We ran DFT-r2SCAN on a Ga atom (bonded to 4 O; 3.43 Å from the defect) at interstitial H (charge -1; as H on metal; nearest metals Ga at 1.5 Å, Ga at 2.5 Å, Zn at 2.8 Å, Ga at 3.3 Å and Ga at 3.4 Å) in a-InGaZnO$_4$ at a low density of 5.53 g/cm³ (remark: such values missed their lab check; a learned potential made the glass; usually not the lowest form at this charge; includes a lasting rearrangement of the glass) and found that its C_Q(⁷¹Ga) is 15.7 MHz and its asymmetry parameter η of the electric field gradient tensor is 0.66.